crystal, space group, system, functional, remark, result
trigonal HfMoS3Te, P3m1, P = 3 GPa, HSE06+D3(BJ), -, calculated band gap 0.00 eV
orthorhombic WZrSi2, Imm2, -, SevenNet-l3i5 (machine-learned potential), -, volume 16.7 Å³ per atom
B2 NiMn, -, +4.5% [111] uniaxial strain, AM05, -, net magnetic moment μ 2.16 μB/atom
monoclinic KSeO2F, P2_1/m, -, SevenNet-0 (machine-learned potential), -, volume 20.1 Å³ per atom
CaH4O2BrCl, Cm, -, SOGGA11-X, -, calculated minimum direct energy gap 7.764 eV
rhombohedral YZr2, R-3m, -, PBEsol, doubtful, electrical resistivity at 300 K 89.0 uOhm cm
tetragonal ordered Sr0.8Ca0.2S, I4/mmm, -, r2SCAN, -, static dielectric constant κ 11.3
orthorhombic LaRhPt, Imma, -, r2SCAN, -, "mean density of states in a window of roughly ±0.2 eV centred on EF 0.636 states/eV per atom; intraband plasma frequency ωp (isotropic average) 3.919 eV; bulk resistivity × MFP, directional mean 13.55 10⁻¹⁶ Ω m²"